Relaxed structures from a DFT study of interstitial Ti in Ge4SeS3 (P-1)

They can include metastable forms and reference structures, such as a clean host or a free molecule. Learned potentials proposed many of the starting structures, and made any amorphous part.

A periodic cell (Ge32S24Se8Ti, charge -2, net moment 2 μB), relaxed in DD-RSH-CAM with forces of up to 0.11 eV/Å left:
65
Lattice="2.3529 -11.3034 -0.0003 -11.5463 -0.0593 -0.0006 -3.515 2.8268 -10.6645" pbc="T T T"
Ge -7.296 -7.536 -10.429
Ge -4.483 -4.041 -10.435
Ge -1.125 -7.33 -9.445
Ge -2.253 -1.72 -9.377
Ge -5.768 1.058 -9.422
Ge -7.825 -2.126 -9.312
Ge -11.449 0.963 -9.349
S -9.299 -7.965 -9.19
Ti -5.392 -6.188 -9.201
Ge -10.136 -4.801 -9.224
S -4.631 -1.997 -9.203
S -12.735 -5.015 -9.088
S -10.263 -2.377 -9.075
S -13.83 0.6 -9.067
S -8.09 0.646 -9.14
S -3.439 -7.843 -8.988
S -7.374 -4.635 -8.927
S -4.116 -5.071 -7.102
Se -6.36 -7.65 -7.044
S -10.88 0.59 -7.018
S -5.128 0.612 -7.03
Se -0.54 -7.799 -6.93
Se -1.754 -2.133 -6.902
S -9.921 -5.079 -6.835
Ge -1.765 -4.708 -6.779
Se -7.565 -1.999 -6.766
Ge -8.498 1.103 -6.846
Ge -9.558 -7.465 -6.743
Ge -10.73 -1.824 -6.738
Ge -5.023 -1.787 -6.749
Ge -2.785 0.992 -6.715
Ge -7.498 -4.602 -6.616
Ge -3.937 -7.344 -6.464
Ge -7.5 -6.861 -4.017
Ge -5.2 -3.984 -4.028
Ge -9.903 -9.526 -3.913
Ge -1.803 -6.761 -3.89
Se -4.935 -6.544 -3.866
Ge -10.943 -3.948 -3.939
Ge -8.781 -1.248 -3.889
Ge -3.092 -1.095 -3.913
Ge -4.12 -9.563 -3.849
S -7.517 -9.286 -3.708
S -2.835 -3.479 -3.697
Se -12.142 -0.747 -3.673
Se -10.852 -6.445 -3.569
S -8.571 -3.635 -3.561
Se -6.311 -0.759 -3.561
S -1.757 -9.148 -3.433
S -4.789 -9.151 -1.553
S -7.501 -6.607 -1.634
S -2.338 -6.151 -1.594
S -5.481 -4.024 -1.647
S 0.052 -3.505 -1.593
S -9.234 -0.771 -1.556
S 1.203 -9.097 -1.519
S -3.491 -0.707 -1.506
Ge -7.141 -9.643 -1.322
Ge -5.076 -6.42 -1.279
Ge -2.368 -3.751 -1.327
Ge -1.073 -9.671 -1.181
Ge -7.867 -4.233 -1.243
Ge -11.575 -1.182 -1.189
Ge -5.928 -1.277 -1.061
Ge -10.288 -6.616 -1.049

A periodic cell (Ge32S24Se8Ti, charge +2, net moment 2 μB), relaxed in DD-RSH-CAM:
65
Lattice="2.3529 -11.3034 -0.0003 -11.5463 -0.0593 -0.0006 -3.515 2.8268 -10.6645" pbc="T T T"
Ge -11.401 1.461 -10.429
Ge -1.179 -7.356 -9.511
S -9.058 -7.742 -9.367
Ge -6.682 -7.386 -9.446
Ge -8.085 -1.777 -9.417
Ge -2.318 -1.648 -9.357
Ge -10.324 -4.655 -9.35
Ge -4.534 -4.554 -9.346
Ge -5.786 1.043 -9.344
S -3.511 -7.818 -9.077
S -12.732 -5.011 -9.107
S -6.89 -4.994 -9.074
S -10.439 -2.244 -9.065
S -4.68 -2.164 -9.055
S -8.189 0.634 -9.074
S -2.66 0.669 -8.914
Ti -12.445 1.917 -7.872
Se -0.623 -7.788 -6.969
S -4.036 -4.977 -7.008
Se -6.401 -7.82 -6.947
S -9.787 -4.977 -6.915
Se -7.58 -2.185 -6.912
Se -1.778 -2.097 -6.885
S -5.456 0.659 -6.924
S -10.853 0.509 -6.799
Ge -3.903 -7.383 -6.699
Ge -7.38 -4.709 -6.696
Ge -1.665 -4.622 -6.716
Ge -10.812 -1.874 -6.681
Ge -5.097 -1.775 -6.698
Ge -8.526 0.964 -6.683
Ge -3.207 0.981 -6.449
Ge -9.843 -7.148 -5.972
Ge -8.764 -1.227 -4.093
Ge -4.15 -9.519 -4.001
Ge -1.959 -6.773 -4.018
Ge -5.241 -3.886 -4.033
Ge -11.044 -3.85 -4.007
Ge -3.02 -1.144 -3.978
Ge -9.838 -9.604 -3.9
Ge -7.603 -6.836 -3.937
Se -5.108 -6.416 -3.766
S -1.764 -9.158 -3.7
Se -10.943 -6.428 -3.741
S -8.658 -3.586 -3.693
S -2.881 -3.529 -3.678
Se -6.308 -0.764 -3.73
S -7.48 -9.216 -3.631
Se -12.068 -0.808 -3.635
S -4.564 -9.185 -1.631
S -7.974 -6.41 -1.579
S -2.241 -6.348 -1.636
S -5.728 -3.574 -1.635
S 0.032 -3.559 -1.607
S -9.266 -0.658 -1.61
S -3.454 -0.674 -1.571
S 1.189 -9.188 -1.542
Ge -6.948 -9.481 -1.267
Ge -1.241 -9.528 -1.301
Ge -8.138 -3.985 -1.338
Ge -2.366 -3.946 -1.31
Ge -5.733 -1.217 -1.349
Ge -4.6 -6.781 -1.243
Ge -10.315 -6.862 -1.113
Ge -0.102 -1.184 -1.144

A periodic cell (Ge32S24Se8Ti, net moment 2 μB), relaxed in DD-RSH-CAM:
65
Lattice="2.3529 -11.3034 -0.0003 -11.5463 -0.0593 -0.0006 -3.515 2.8268 -10.6645" pbc="T T T"
Ge -10.491 -5.391 -9.594
Ge -6.852 -1.535 -9.504
Ge -1.291 -7.388 -9.436
Ge -13.634 -1.836 -9.373
Ge -5.922 0.859 -9.386
Ge -6.663 -7.744 -9.345
Ge -4.398 -4.774 -9.278
Ge -11.341 0.862 -9.316
S -9.094 -7.946 -9.147
S -3.63 -7.613 -9.097
S -12.789 -5.022 -9.122
Ti -8.703 -3.461 -9.146
S -10.701 -2.035 -9.138
S -13.794 0.559 -9.12
S -8.333 1.031 -9.098
S -6.795 -5.048 -9.019
S -4.633 -2.322 -8.997
S -9.62 -4.946 -7.164
S -5.198 0.603 -7.059
Se -0.58 -7.758 -6.987
Se -7.639 -2.154 -6.977
Ge -9.541 -7.456 -6.856
S -3.952 -4.989 -6.896
Se -1.86 -2.087 -6.857
S -11.018 0.697 -6.942
Se -6.377 -7.701 -6.793
Ge -3.81 -7.412 -6.752
Ge -10.833 -1.734 -6.807
Ge -2.807 0.998 -6.788
Ge -7.259 -4.702 -6.66
Ge -1.589 -4.613 -6.7
Ge -5.062 -1.768 -6.652
Ge -8.612 1.025 -6.746
Ge -1.873 -6.813 -4.101
Ge -9.947 -9.537 -4.001
Ge -4.11 -9.501 -4.037
Ge -11.082 -3.869 -3.985
Ge -8.904 -1.106 -3.969
Ge -3.107 -1.055 -3.972
Ge -7.723 -6.738 -3.933
Ge -5.389 -3.82 -3.902
Se -10.943 -6.402 -3.77
S -7.563 -9.152 -3.703
S -1.737 -9.18 -3.694
S -2.99 -3.486 -3.675
Se -12.149 -0.757 -3.736
Se -6.383 -0.725 -3.744
Se -5.22 -6.339 -3.557
S -8.727 -3.494 -3.604
S -2.302 -6.368 -1.694
S -4.609 -9.172 -1.636
S 1.163 -9.148 -1.629
S -8.117 -6.345 -1.588
S -5.797 -3.49 -1.56
S -0.058 -3.513 -1.614
S -9.293 -0.655 -1.596
S -3.489 -0.659 -1.61
Ge -7.007 -9.583 -1.416
Ge -2.389 -3.979 -1.442
Ge -1.231 -9.542 -1.3
Ge -10.486 -6.79 -1.249
Ge -4.585 -6.835 -1.189
Ge -8.175 -3.929 -1.239
Ge -5.856 -1.072 -1.243
Ge -0.15 -1.06 -1.21

A periodic cell (Ge32S24Se8Ti, charge -2), relaxed in DD-RSH-CAM with forces of up to 0.10 eV/Å left:
65
Lattice="2.3529 -11.3034 -0.0003 -11.5463 -0.0593 -0.0006 -3.515 2.8268 -10.6645" pbc="T T T"
Ge -7.243 -7.568 -10.367
Ge -4.467 -4.08 -10.4
Ge -1.175 -7.318 -9.514
Ge -5.809 1.084 -9.451
Ge -2.249 -1.681 -9.394
Ge -11.502 1.054 -9.356
Ge -7.782 -2.179 -9.333
Ti -5.405 -6.187 -9.225
Ge -10.148 -4.816 -9.234
S -4.617 -2.007 -9.171
S -8.116 0.637 -9.175
S -9.353 -7.889 -9.117
S -3.567 -7.769 -9.101
S -12.757 -5.01 -9.13
S -10.222 -2.389 -9.089
S -13.862 0.636 -9.054
S -7.371 -4.681 -8.94
Se -6.42 -7.579 -7.159
S -4.19 -5.071 -7.213
S -10.9 0.607 -7.043
S -5.17 0.647 -7.032
Se -0.657 -7.761 -6.937
Se -1.731 -2.124 -6.924
Ge -8.536 1.142 -6.893
S -9.968 -5.058 -6.842
Ge -1.795 -4.703 -6.84
Se -7.555 -2.009 -6.786
Ge -10.714 -1.809 -6.75
Ge -9.678 -7.459 -6.703
Ge -5.029 -1.745 -6.718
Ge -2.842 1.037 -6.701
Ge -7.533 -4.626 -6.603
Ge -4.008 -7.326 -6.53
Ge -5.159 -4.011 -4.059
Ge -7.493 -6.877 -4.004
Ge -9.873 -9.541 -3.907
Ge -1.773 -6.791 -3.879
Se -4.911 -6.578 -3.882
Ge -10.933 -3.949 -3.91
Ge -8.734 -1.235 -3.884
Ge -3.063 -1.089 -3.906
Ge -4.081 -9.624 -3.812
S -7.491 -9.294 -3.685
S -2.805 -3.485 -3.694
Se -12.102 -0.763 -3.698
Se -10.822 -6.458 -3.561
S -8.564 -3.626 -3.557
Se -6.259 -0.812 -3.524
S -1.726 -9.167 -3.37
S -5.449 -4.021 -1.685
S -7.482 -6.606 -1.634
S -2.32 -6.187 -1.578
S 0.07 -3.497 -1.568
S -4.718 -9.171 -1.51
S 1.216 -9.129 -1.486
S -9.212 -0.764 -1.546
S -3.446 -0.692 -1.48
Ge -7.096 -9.653 -1.281
Ge -5.038 -6.426 -1.278
Ge -2.349 -3.768 -1.31
Ge -7.827 -4.229 -1.243
Ge -11.572 -1.161 -1.206
Ge -1.083 -9.669 -1.103
Ge -10.254 -6.697 -1.005
Ge -5.88 -1.336 -0.947

A periodic cell (Ge32S24Se8Ti, charge -2, net moment 2 μB), relaxed in DD-RSH-CAM:
65
Lattice="2.3529 -11.3034 -0.0003 -11.5463 -0.0593 -0.0006 -3.515 2.8268 -10.6645" pbc="T T T"
Ge -7.298 -7.545 -10.41
Ge -4.475 -4.045 -10.434
Ge -1.153 -7.309 -9.474
Ge -5.804 1.077 -9.457
Ge -2.261 -1.702 -9.382
Ge -11.475 0.993 -9.354
Ge -7.812 -2.203 -9.319
S -9.31 -7.939 -9.179
Ti -5.41 -6.17 -9.208
Ge -10.156 -4.8 -9.216
S -4.633 -2.002 -9.207
S -8.118 0.689 -9.166
S -12.77 -4.997 -9.097
S -10.262 -2.381 -9.085
S -13.848 0.618 -9.068
S -3.455 -7.828 -9.009
S -7.406 -4.633 -8.908
S -4.129 -5.062 -7.092
Se -6.375 -7.632 -7.032
S -10.892 0.596 -7.034
S -5.143 0.618 -7.046
Se -0.557 -7.791 -6.943
Se -1.752 -2.127 -6.915
Ge -8.514 1.117 -6.867
S -9.949 -5.065 -6.818
Ge -1.776 -4.7 -6.777
Se -7.567 -1.986 -6.768
Ge -10.734 -1.818 -6.755
Ge -9.586 -7.452 -6.722
Ge -5.026 -1.772 -6.743
Ge -2.807 1.002 -6.706
Ge -7.53 -4.581 -6.581
Ge -3.944 -7.343 -6.47
Ge -5.173 -4.007 -4.052
Ge -7.481 -6.871 -4.014
Ge -4.103 -9.602 -3.857
Ge -9.902 -9.525 -3.905
Ge -1.778 -6.766 -3.907
Se -4.913 -6.567 -3.859
Ge -10.927 -3.955 -3.936
Ge -8.757 -1.26 -3.889
Ge -3.093 -1.093 -3.905
S -7.513 -9.297 -3.709
S -2.816 -3.478 -3.704
Se -12.141 -0.746 -3.68
Se -10.831 -6.453 -3.556
S -8.557 -3.645 -3.559
Se -6.294 -0.789 -3.538
S -1.744 -9.157 -3.44
S -5.458 -4.029 -1.667
S -4.767 -9.169 -1.552
S -7.477 -6.612 -1.625
S -2.314 -6.164 -1.604
S 0.063 -3.499 -1.593
S -9.231 -0.776 -1.557
S 1.206 -9.103 -1.506
S -3.477 -0.711 -1.495
Ge -7.119 -9.649 -1.326
Ge -5.059 -6.421 -1.28
Ge -2.354 -3.765 -1.333
Ge -1.072 -9.677 -1.182
Ge -7.832 -4.236 -1.24
Ge -11.572 -1.177 -1.196
Ge -10.266 -6.63 -1.015
Ge -5.919 -1.305 -0.989

A periodic cell (Ge32S24Se8Ti, charge -1, net moment 3 μB), relaxed in DD-RSH-CAM:
65
Lattice="2.3529 -11.3034 -0.0003 -11.5463 -0.0593 -0.0006 -3.515 2.8268 -10.6645" pbc="T T T"
Ge -4.471 -4.038 -10.438
Ge -7.347 -7.472 -10.345
Ge -1.109 -7.351 -9.426
Ge -2.246 -1.74 -9.365
Ge -11.44 0.921 -9.387
Ge -5.719 1.02 -9.394
Ge -7.854 -2.089 -9.321
S -9.317 -7.992 -9.201
Ti -5.329 -6.193 -9.175
Ge -10.217 -4.797 -9.23
S -4.635 -2.002 -9.216
S -12.743 -5.029 -9.07
S -10.288 -2.374 -9.073
S -13.812 0.581 -9.073
S -8.051 0.623 -9.133
S -7.353 -4.679 -8.993
S -3.411 -7.875 -8.948
S -4.095 -5.099 -7.089
S -10.878 0.575 -7.056
Se -6.348 -7.681 -7.045
S -5.11 0.572 -7.018
Se -0.534 -7.817 -6.921
S -9.919 -5.095 -6.856
Se -1.757 -2.138 -6.884
Ge -1.751 -4.715 -6.752
Se -7.555 -2.043 -6.778
Ge -5.014 -1.837 -6.768
Ge -8.498 1.075 -6.841
Ge -9.567 -7.476 -6.715
Ge -7.492 -4.644 -6.68
Ge -10.731 -1.83 -6.732
Ge -2.764 0.968 -6.717
Ge -3.922 -7.373 -6.462
Ge -7.519 -6.849 -4.009
Ge -10.98 -3.947 -3.966
Ge -5.236 -3.913 -4.021
Ge -3.042 -1.103 -3.979
Ge -9.89 -9.525 -3.916
Ge -1.817 -6.75 -3.895
Ge -8.797 -1.251 -3.884
Ge -4.105 -9.555 -3.809
Se -4.969 -6.465 -3.837
S -7.505 -9.275 -3.696
S -2.865 -3.484 -3.688
Se -12.106 -0.748 -3.683
Se -10.869 -6.444 -3.598
S -8.612 -3.646 -3.568
Se -6.3 -0.764 -3.569
S -1.756 -9.142 -3.423
S -7.492 -6.592 -1.619
S -2.336 -6.16 -1.59
S -5.615 -3.789 -1.623
S 0.038 -3.516 -1.605
S -9.228 -0.759 -1.553
S -4.801 -9.077 -1.499
S 1.208 -9.077 -1.521
S -3.419 -0.709 -1.543
Ge -7.17 -9.631 -1.309
Ge -5.066 -6.407 -1.267
Ge -2.368 -3.758 -1.319
Ge -1.054 -9.66 -1.182
Ge -8.004 -4.262 -1.241
Ge -11.568 -1.192 -1.19
Ge -10.312 -6.579 -1.091
Ge -5.767 -1.232 -1.116

A periodic cell (Ge32S24Se8Ti, charge +1, net moment 3 μB), relaxed in DD-RSH-CAM:
65
Lattice="2.3529 -11.3034 -0.0003 -11.5463 -0.0593 -0.0006 -3.515 2.8268 -10.6645" pbc="T T T"
Ge -11.49 0.997 -9.625
Ge -6.807 -7.366 -9.46
Ge -1.223 -7.275 -9.428
Ge -4.575 -4.589 -9.358
Ge -2.278 -1.87 -9.442
Ge -8.053 -1.736 -9.42
Ge -5.75 1.113 -9.36
Ge -10.321 -4.493 -9.271
S -9.257 -7.828 -9.191
S -13.886 0.569 -9.192
S -4.656 -2.179 -9.062
S -10.463 -2.039 -9.099
S -8.099 0.681 -9.062
S -3.544 -7.779 -9.039
S -6.958 -4.972 -9.042
S -12.705 -4.938 -9.041
S -10.947 0.648 -7.073
S -9.807 -5.007 -6.96
S -4.019 -4.978 -6.991
S -5.242 0.689 -7.018
Se -6.417 -7.779 -6.946
Se -0.665 -7.709 -6.944
Se -7.558 -2.135 -6.923
Se -1.801 -2.043 -6.928
Ge -9.717 -7.374 -6.73
Ge -7.394 -4.664 -6.664
Ge -10.824 -1.761 -6.694
Ge -5.038 -1.739 -6.695
Ge -8.541 1.013 -6.672
Ge -2.914 1.092 -6.726
Ge -3.911 -7.369 -6.639
Ge -1.667 -4.573 -6.648
Ge -9.644 -9.778 -4.908
Ge -7.726 -6.852 -3.98
Ge -1.948 -6.736 -3.954
Ge -11.016 -3.946 -4.013
Ge -5.279 -3.869 -3.986
Ge -4.216 -9.522 -3.903
Ge -8.811 -1.265 -3.884
Ge -3.041 -1.015 -3.938
S -7.598 -9.267 -3.822
Se -5.186 -6.416 -3.754
Se -12.056 -0.732 -3.786
Se -10.958 -6.478 -3.745
S -8.636 -3.665 -3.691
S -2.907 -3.442 -3.674
Se -6.301 -0.749 -3.735
S -1.843 -9.125 -3.629
Ti -8.564 -10.501 -1.873
S -8.056 -6.468 -1.595
S -2.325 -6.266 -1.587
S 0.012 -3.672 -1.561
S -5.745 -3.555 -1.612
S -3.441 -0.65 -1.569
S 1.036 -9.051 -1.528
S -9.1 -0.952 -1.479
S -4.544 -9.069 -1.44
Ge -1.291 -9.547 -1.262
Ge -4.677 -6.657 -1.251
Ge -8.132 -4.037 -1.334
Ge -2.43 -3.87 -1.326
Ge -5.801 -1.132 -1.27
Ge -10.449 -6.759 -1.222
Ge -11.334 -1.592 -0.703
Ge -6.615 -9.341 -0.414

A periodic cell (Ge32S24Se8Ti, charge -1, net moment 1 μB), relaxed in HSE06:
65
Lattice="2.3529 -11.3034 -0.0003 -11.5463 -0.0593 -0.0006 -3.515 2.8268 -10.6645" pbc="T T T"
Ge -1.253 -7.553 -9.621
Ge -7.992 -1.597 -9.614
Ge -10.459 -4.549 -9.475
Ge -2.328 -1.694 -9.46
Ge -6.459 -7.766 -9.395
Ge -4.426 -4.518 -9.355
Ge -6.038 1.352 -9.408
Ge -11.555 0.877 -9.338
S -12.72 -5.095 -9.166
S -10.389 -2.22 -9.18
S -9.195 -8.029 -9.101
S -6.777 -5.031 -9.148
S -4.665 -2.099 -9.105
S -13.961 0.625 -9.07
S -4.032 -7.58 -9.034
S -8.414 1.127 -9.016
S -9.774 -5.061 -7.256
Se -0.678 -7.742 -7.095
Se -7.583 -2.127 -7.106
S -5.337 0.762 -7.095
S -4.021 -4.887 -6.984
Se -1.746 -2.137 -6.994
S -11.064 0.579 -6.986
Se -6.595 -7.643 -6.803
Ge -9.731 -7.457 -6.805
Ge -1.633 -4.653 -6.761
Ge -7.406 -4.618 -6.847
Ge -10.801 -1.808 -6.763
Ge -5.12 -1.627 -6.777
Ge -4.037 -7.306 -6.66
Ge -2.967 1.066 -6.729
Ge -8.703 1.101 -6.649
Ge -7.557 -6.845 -4.202
Ge -4.034 -9.548 -4.034
Ge -9.739 -9.491 -3.871
Ge -1.932 -6.73 -3.928
Ge -11.088 -3.89 -3.946
Ge -8.861 -1.092 -3.918
Ge -3.14 -1.065 -3.938
Se -6.328 -0.843 -3.862
S -1.609 -9.113 -3.797
Ge -5.371 -3.973 -3.834
Se -12.127 -0.75 -3.755
Se -10.963 -6.396 -3.705
Se -5.161 -6.527 -3.586
S -8.743 -3.49 -3.628
S -2.996 -3.475 -3.646
S -7.375 -9.106 -3.515
S -4.235 -9.502 -1.716
S -8.043 -6.352 -1.665
S 1.217 -9.178 -1.562
S -0.052 -3.497 -1.603
S -3.596 -0.527 -1.592
Ti -6.132 -8.041 -1.452
S -2.257 -6.229 -1.484
S -5.79 -3.511 -1.534
S -9.276 -0.864 -1.464
Ge -1.316 -9.415 -1.427
Ge -8.114 -3.93 -1.251
Ge -2.429 -3.844 -1.321
Ge -11.653 -1.182 -1.292
Ge -6.014 -0.839 -1.338
Ge -10.374 -6.857 -1.19
Ge -4.25 -6.615 -0.256
Ge -7.078 -10.148 -0.232

A periodic cell (Ge32S24Se8Ti, charge +1, atomic moments summing to 0.8 μB), relaxed in r2SCAN+rVV10:
65
Lattice="2.3529 -11.3034 -0.0003 -11.5463 -0.0593 -0.0006 -3.515 2.8268 -10.6645" pbc="T T T"
Ge -6.787 -7.377 -9.45
Ge -1.183 -7.237 -9.467
Ge -11.291 0.718 -9.501
Ge -4.566 -4.587 -9.374
Ge -2.31 -1.917 -9.406
Ge -8.315 -1.734 -9.441
Ge -5.756 1.085 -9.403
Ge -10.142 -4.456 -9.306
S -9.178 -7.864 -9.198
S -13.784 0.501 -9.201
S -3.47 -7.788 -9.096
S -12.603 -4.951 -9.078
S -4.711 -2.184 -9.083
S -10.732 -1.68 -9.138
S -8.123 0.725 -9.055
S -6.923 -4.982 -9.033
Se -0.576 -7.762 -7.066
S -5.207 0.679 -7.052
S -9.743 -5.136 -7.016
S -3.959 -4.993 -7.013
Se -6.356 -7.76 -6.927
Ge -9.595 -7.486 -6.855
Se -7.679 -2.129 -6.948
Se -1.878 -2.068 -6.895
S -10.928 0.698 -6.944
Ge -2.871 1.04 -6.804
Ge -3.84 -7.372 -6.676
Ge -7.395 -4.649 -6.658
Ge -1.605 -4.59 -6.692
Ge -5.135 -1.75 -6.727
Ge -10.888 -1.749 -6.732
Ge -8.497 1.038 -6.655
Ge -9.675 -9.75 -4.799
Ge -11.05 -3.969 -4.026
Ge -5.265 -3.864 -4.008
Ge -8.871 -1.256 -3.951
Ge -7.731 -6.828 -3.929
Ge -1.953 -6.742 -3.944
Ge -3.016 -1.019 -3.911
Ge -4.271 -9.521 -3.848
Se -10.966 -6.499 -3.758
Se -5.19 -6.41 -3.783
S -8.655 -3.664 -3.734
S -2.887 -3.451 -3.668
Se -12.044 -0.699 -3.674
Se -6.359 -0.735 -3.739
S -7.637 -9.27 -3.648
S -1.881 -9.13 -3.62
Ti -8.533 -10.437 -1.686
S 1.032 -9.081 -1.593
S -8.06 -6.413 -1.565
S -2.319 -6.271 -1.586
S 0.002 -3.669 -1.577
S -5.769 -3.531 -1.635
S -9.171 -0.917 -1.551
S -3.476 -0.659 -1.559
S -4.554 -9.053 -1.416
Ge -8.153 -3.984 -1.388
Ge -1.32 -9.569 -1.253
Ge -4.681 -6.642 -1.28
Ge -2.433 -3.878 -1.317
Ge -5.865 -1.108 -1.266
Ge -10.453 -6.755 -1.228
Ge -11.319 -1.589 -0.684
Ge -6.604 -9.29 -0.262

A periodic cell (Ge32S24Se8Ti, charge +1, net moment 1 μB), relaxed in DD-RSH-CAM:
65
Lattice="2.3529 -11.3034 -0.0003 -11.5463 -0.0593 -0.0006 -3.515 2.8268 -10.6645" pbc="T T T"
Ge -11.899 0.708 -10.415
Ge -7.182 -6.934 -9.974
Ge -1.08 -7.388 -9.398
Ge -4.502 -4.62 -9.355
Ge -2.262 -1.857 -9.386
Ge -8.037 -1.797 -9.445
Ge -5.625 1.066 -9.415
Ge -10.335 -4.579 -9.286
S -13.956 0.489 -9.272
S -3.459 -7.844 -9.101
S -9.32 -7.641 -9.113
S -6.944 -4.801 -9.106
S -10.428 -2.154 -9.095
S -4.619 -2.235 -9.076
S -7.967 0.575 -9.063
S -12.717 -5.023 -9.035
Ti -9.966 1.874 -8.94
S -5.048 0.626 -7.058
Se -6.443 -7.854 -6.992
S -4.048 -5.052 -7.008
S -10.85 0.698 -6.984
Se -0.588 -7.766 -6.926
S -9.827 -4.893 -6.943
Se -7.525 -2.063 -6.914
Se -1.752 -2.093 -6.879
Ge -3.914 -7.478 -6.751
Ge -2.667 1.011 -6.835
Ge -9.618 -7.299 -6.715
Ge -1.674 -4.644 -6.662
Ge -4.986 -1.758 -6.723
Ge -10.751 -1.744 -6.727
Ge -7.435 -4.592 -6.648
Ge -8.795 1.183 -5.867
Ge -9.979 -9.598 -4.006
Ge -11.089 -3.91 -4.007
Ge -5.329 -3.917 -3.97
Ge -3.085 -1.144 -3.999
Ge -7.595 -6.825 -3.936
Ge -1.796 -6.761 -3.942
Ge -4.055 -9.543 -3.84
Se -5.055 -6.446 -3.773
Ge -8.879 -1.086 -3.81
S -7.548 -9.269 -3.726
Se -10.792 -6.433 -3.721
Se -12.115 -0.808 -3.741
S -1.722 -9.19 -3.6
S -2.978 -3.518 -3.644
S -8.747 -3.428 -3.645
Se -6.347 -0.746 -3.581
S 1.198 -9.235 -1.607
S -2.23 -6.322 -1.591
S -5.884 -3.625 -1.587
S -0.004 -3.526 -1.634
S -3.459 -0.73 -1.58
S -7.726 -6.919 -1.535
S -9.297 -0.714 -1.47
S -4.685 -9.06 -1.445
Ge -8.351 -4.13 -1.368
Ge -1.163 -9.603 -1.262
Ge -4.626 -6.587 -1.259
Ge -2.359 -3.921 -1.29
Ge -7.182 -9.304 -1.167
Ge -10.143 -6.835 -1.23
Ge -5.742 -1.289 -1.189
Ge -0.142 -1.132 -1.217

A periodic cell (Ge32S24Se8Ti, charge -1, atomic moments summing to 0.7 μB), relaxed in r2SCAN+rVV10:
65
Lattice="2.3529 -11.3034 -0.0003 -11.5463 -0.0593 -0.0006 -3.515 2.8268 -10.6645" pbc="T T T"
Ge -1.26 -7.547 -9.634
Ge -7.979 -1.594 -9.614
Ge -10.456 -4.531 -9.48
Ge -2.316 -1.704 -9.47
Ge -6.471 -7.769 -9.395
Ge -4.431 -4.526 -9.365
Ge -6.021 1.32 -9.402
Ge -11.543 0.89 -9.345
S -12.723 -5.087 -9.161
S -6.799 -5.04 -9.164
S -10.389 -2.197 -9.178
S -9.193 -7.997 -9.112
S -4.664 -2.104 -9.115
S -13.952 0.623 -9.082
S -4.011 -7.6 -9.038
S -8.401 1.099 -9.004
S -9.784 -5.054 -7.245
Se -0.681 -7.742 -7.092
Se -7.577 -2.113 -7.096
S -5.321 0.744 -7.075
S -4.019 -4.897 -6.976
Se -1.745 -2.136 -6.989
S -11.064 0.584 -6.976
Ge -7.406 -4.611 -6.851
Se -6.585 -7.64 -6.791
Ge -9.729 -7.456 -6.802
Ge -5.103 -1.648 -6.769
Ge -4.01 -7.32 -6.664
Ge -1.629 -4.652 -6.744
Ge -10.795 -1.81 -6.746
Ge -2.945 1.061 -6.726
Ge -8.698 1.098 -6.628
Ge -7.544 -6.865 -4.198
Ge -4.033 -9.554 -4.018
Ge -1.92 -6.727 -3.956
Ge -11.087 -3.896 -3.955
Ge -9.748 -9.488 -3.865
Ge -8.856 -1.102 -3.944
Ge -3.153 -1.053 -3.941
Se -6.327 -0.853 -3.865
S -1.599 -9.118 -3.813
Ge -5.375 -3.974 -3.839
Se -12.14 -0.745 -3.762
Se -10.952 -6.398 -3.705
S -2.999 -3.471 -3.665
Se -5.162 -6.539 -3.551
S -8.739 -3.507 -3.649
S -7.368 -9.119 -3.496
S -4.226 -9.5 -1.69
S 1.209 -9.168 -1.555
S -8.028 -6.374 -1.617
S -0.058 -3.491 -1.601
S -3.606 -0.53 -1.589
S -2.262 -6.233 -1.508
S -5.796 -3.513 -1.533
S -9.282 -0.85 -1.49
Ge -1.346 -9.407 -1.433
Ti -6.164 -8.004 -1.45
Ge -8.121 -3.928 -1.252
Ge -2.437 -3.845 -1.328
Ge -11.662 -1.171 -1.29
Ge -6.033 -0.83 -1.329
Ge -10.386 -6.853 -1.17
Ge -7.095 -10.117 -0.263
Ge -4.278 -6.594 -0.286

A periodic cell (Ge32S24Se8Ti, charge +1, atomic moments summing to 0.8 μB), relaxed in r2SCAN+rVV10:
65
Lattice="2.3529 -11.3034 -0.0003 -11.5463 -0.0593 -0.0006 -3.515 2.8268 -10.6645" pbc="T T T"
Ge -11.882 0.741 -10.376
Ge -7.118 -6.987 -9.948
Ge -1.072 -7.4 -9.404
Ge -2.244 -1.874 -9.392
Ge -8.024 -1.81 -9.434
Ge -5.612 1.067 -9.421
Ge -10.327 -4.579 -9.28
Ge -4.503 -4.633 -9.335
S -13.921 0.481 -9.245
S -3.463 -7.85 -9.107
S -9.279 -7.636 -9.119
S -6.925 -4.839 -9.056
S -4.606 -2.236 -9.08
S -10.413 -2.143 -9.1
S -7.97 0.584 -9.063
S -12.707 -5.045 -9.032
Ti -9.963 1.854 -8.95
S -5.052 0.631 -7.056
Se -6.426 -7.868 -6.993
S -4.029 -5.047 -6.988
S -10.854 0.703 -6.999
Se -0.556 -7.776 -6.937
S -9.821 -4.905 -6.935
Se -7.519 -2.068 -6.906
Se -1.746 -2.11 -6.884
Ge -2.663 1.014 -6.809
Ge -3.908 -7.484 -6.749
Ge -9.596 -7.311 -6.71
Ge -4.985 -1.758 -6.727
Ge -10.758 -1.743 -6.735
Ge -1.651 -4.65 -6.65
Ge -7.428 -4.594 -6.61
Ge -8.808 1.184 -5.862
Ge -9.999 -9.6 -4.008
Ge -11.08 -3.918 -4.007
Ge -5.331 -3.906 -3.973
Ge -3.106 -1.127 -3.986
Ge -4.077 -9.538 -3.899
Ge -7.617 -6.807 -3.916
Ge -1.819 -6.752 -3.941
Se -5.082 -6.424 -3.762
Ge -8.888 -1.095 -3.829
S -7.566 -9.258 -3.715
Se -10.821 -6.439 -3.72
S -2.975 -3.508 -3.651
S -8.729 -3.444 -3.657
Se -12.134 -0.802 -3.743
S -1.737 -9.182 -3.632
Se -6.363 -0.739 -3.633
S 1.185 -9.235 -1.612
S -2.239 -6.331 -1.584
S -5.872 -3.598 -1.583
S -0.015 -3.522 -1.634
S -3.476 -0.705 -1.574
S -4.681 -9.09 -1.496
S -7.794 -6.856 -1.519
S -9.296 -0.695 -1.473
Ge -1.193 -9.582 -1.283
Ge -4.634 -6.626 -1.26
Ge -8.299 -4.101 -1.343
Ge -2.374 -3.921 -1.294
Ge -7.156 -9.307 -1.191
Ge -10.212 -6.863 -1.22
Ge -5.774 -1.246 -1.224
Ge -0.147 -1.128 -1.229
